DFT (PBEsol) gives a two-dimensional (2D) nanosheet of platinum(IV) sulfide a calculated E_gap of 1.79 eV. DFT (PBE) gives NaLuO2 (I41/amd) a V/N of 12.9 Å³/atom. DFT (PBE) gives orthorhombic InAlN2 (Pmn2_1, No. 31) a frequency of the lowest Γ-point optical mode (negative values denote imaginary frequencies) of 101.0 1/cm. DFT (PBE) predicts that tetragonal Ba4SrO5 (I4/mmm, No. 139) (remark: doubtful) has an effective mass of electrons of 0.50 m_e. DFT (r2SCAN) gives FePSe3 (R-3) (remark: doubtful: it includes the strain energy of another functional's geometry) a ΔH_f of -0.14 eV atom⁻¹. DFT (PBEsol) predicts that orthorhombic MnCrF4 (Cmmm, No. 65) has a magnetization M of 0.17 μB per atom. DFT (r2SCAN) predicts that a two-dimensional (2D) nanosheet of tin ditelluride has a mean distance to the closest neighbouring atom of 2.949 Å, a vertical height h between the lowest and highest atoms of 3.480 Å, a unit-cell edge length a of 4.123 Å and an average distance from the Te site to its 3 nearest neighbors of 2.949 Å. DFT (PBE) gives Bh CoPt (P-6m2) (remark: doubtful: it includes the strain energy of another functional's geometry) a ΔH_f of -0.01 eV atom⁻¹. In the lab, CoPt (P4/mmm) shows a formation enthalpy of -26.8 kJ/mol (ordered). PET-OMat-S (machine-learned potential) predicts that L12 Mg3In (Pm-3m) has a polycrystalline shear modulus in the Voigt-Reuss-Hill approximation of 15.55 GPa, an E_Hill of 40.74 GPa, a C11 of 51.55 GPa, a C12 of 27.79 GPa, a C44 of 18.63 GPa and a VRH Poisson's ratio of 0.310. PET-OMAD-S (machine-learned potential) gives tetragonal GST124 (I-4m2, No. 119) a ΔH_f of -0.01 eV atom⁻¹. Measurements on GeSb2Te4 (layered tetradymite-like, R-3m) find a formation enthalpy of -79.14 kJ/mol, or -0.1172 eV/atom (298 K, silver-saturated, extrapolated from 455-505 K, EMF of galvanic cells). r2SCAN+rVV10 gives AlNbP2Cl2 (P2/m) (remark: doubtful) an electronic density of states near the Fermi level (within about 0.2 eV) of 0.518 states/eV per atom. SevenNet-0 (machine-learned potential) predicts that NbNiSi (P42/mmc) has a V/N of 15.5 Å³/atom.